DFT results

PBEsol on HSE06 geometries predicts that Mn on Ga's site next to a vacancy of N in wurtzite GaN [P63mc] (charge 0, spin 5/2, about Cs symmetry, nucleus: Ga with 4 N at 1.91 to 1.95 Å, 3.16 Å from the atom with the most spin) (remark: the isotropic part lacks core polarization) has a ⁶⁹Ga isotropic hyperfine coupling of 13.0 MHz and a ⁶⁹Ga anisotropic hyperfine parameter b (A∥ = a + 2b) of 0.78 MHz.
r2SCAN with a full core hole gives an O atom (neighbours In at 2.05 Å (which has 5 O), In at 2.08 Å (5 O), In at 2.12 Å (6 O)) in non-crystalline In-Ga oxide of metal composition In:Ga = 3:1 (defect-free, quenched sample 5, 1 eV broadening, energy scale calibrated to ZnO's measured peak) (remark: not checked against measurements; a learned potential made the glass) an O K-edge σ$_{abs}$ at peak 1 of 4 of 0.98 Mb, an O K-edge XAS peak cross-section (peak 2 of 4) of 0.95 Mb, a σ$_{abs}$ at the 3rd of 4 O K-edge peaks of 0.62 Mb and an O K-edge XAS peak cross-section (peak 4 of 4) of 0.34 Mb.
BEEF-vdW on rev-vdW-DF2 geometries gives an ordered monolayer of the amine C8H19N (R-NH2 → RNH2*, R = octyl) on β-Ga$_{2}$O$_{3}$, clean (010) surface (2.91 molecules per nm², 2 per cell) (remark: this kind of calculation missed its lab check; such changes were mostly too negative; includes a rearrangement of the surface) a work function shift ΔΦ on coating (vacuum-level step, excluding band bending) of -1.64 eV.
RPBE//rev-vdW-DF2 predicts that the reaction Ni(iPr-amd)2* → Ni(iPr-amd)* + iPr-amd* on Al-terminated NiAl(100) (iPr-amd: N,N'-diisopropylacetamidinate) (remark: an adsorbed state has a lower form, perhaps behind a barrier; the path may rise further; only an estimate, as no saddle converged; the reactant is unbound in this method, so this means little) has a barrier height from the adsorbed reactant to the transition state of 0.34 eV.
HSE06//r2SCAN+rVV10 gives the removal of one surface atom as AlCl3(g) on hydroxylated α-Al2O3(1-102), with 4.1 terminal OH and 4.1 bridging OH per nm², after replacing 8.2 OH per nm² by Cl (1.22 nm² cell) (remark: not checked against measurements; a rebuilt layer, which a real surface needn't reach; an upper bound; the starting surface has a lower form) a lowest removal energy found among the sites, with any ligands supplied by the surface of 2.64 eV.
ωB97M-V//ωB97X-D3(BJ) gives the gas-phase dissociative ionization e⁻ + LaCp2H → LaCp2 + H⁺ + 2 e⁻ (remark: not checked against measurements) a minimum energy thermochemically required for the reaction at 0 K of 16.47 eV.
r2SCAN gives F at the Σ11 [1$\bar{1}$0] symmetric tilt grain boundary with (332) boundary plane in fcc Cu (substituting for Cu, 0.83 solute atoms per nm²) a smallest distance between an fluorine atom and any copper atom of 2.11 Å, a q$_{Bader}$(F solute) of -0.76 e and an expansion normal to the boundary relative to the clean boundary of -0.01 Å.
rev-vdW-DF2 gives the band of the antisymmetric C-H stretch of CH2 bonded to two C (one mode per cell) at the reacting site after the step Ru(chd)(CO)3 → Ru(chd)(CO)2* + CO (chd = 1,3-cyclohexadiene) on (0001) face of beta-Si$_{3}$N$_{4}$ carrying 6.0 NH$_{2}$ sites and 6.0 NH sites per nm² (1.5 nm² cell) (remark: not checked against measurements; the product may have lower forms) an infrared intensity per cell for polarization perpendicular to the surface of 11 km/mol.
PBE0-D3(BJ)/SMD//B3LYP-D4 with no outer waters and a literature proton hydration energy gives the acid dissociation [Y(C$_{6}$H$_{5}$O$_{7}$)(H$_{2}$O)$_{5}$] ⇌ [Y(C$_{6}$H$_{4}$O$_{7}$)(H$_{2}$O)$_{5}$]⁻ + H⁺ in water (ligand, in any protonation state: citrate) (remark: the same calculation in ωB97M-V/SMD missed its lab check; the method's mean absolute error on like measurements is 4.1 log units) an acid dissociation constant (pKa) at 25 °C of 15.0.
rev-vdW-DF2 gives the band of the Si-O stretch of OH bonded to Si (mixed with the bend of OH bonded to Si; motion of the slab's own bonds; the lower in wavenumber of 2 such; 3 modes per cell) at the reacting site before the step O-H* + Hf(MeCp)2Me(OMe) → O-Hf(MeCp)2Me* + MeOH on (101) surface of α-cristobalite SiO$_{2}$ with 4.9 Q³ silanols/nm² (1.6 nm² cell) a bond length averaged over the stretching bonds of 1.645 Å.
r2SCAN+rVV10 gives 2D α-In$_{2}$Se$_{3}$-like AlGaS$_{2}$Se with the bottom-to-top atomic sequence S-Al-Se-Ga-S (relaxed from a polar start, fourfold metal below and sixfold above) (remark: another form is lower than the polar one) a lattice constant of 3.635 Å.
LAK on r2SCAN geometries predicts that an O atom (bonded to 3 In and 1 Ga; 2.98 Å from the defect) at an O vacancy holding two H (charge 0; as two H on metals; the missing O was bonded to 3 In; nearest metals In at 1.9 Å, In at 2.1 Å, In at 2.3 Å, In at 3.1 Å and Ga at 3.4 Å) in amorphous In-Ga-Zn oxide (In:Ga:Zn = 2:1:1) (remark: such values missed their lab check; a learned potential made the glass) has a ¹⁷O C_Q of 1.13 MHz.